## P21/c Ba3As14(001) on Cmce P(010)
r²SCAN+rVV10 results
work of separation: 0.20 J/m²
shortest distance across: 3.37 Å
interface dipole: -0.18 eV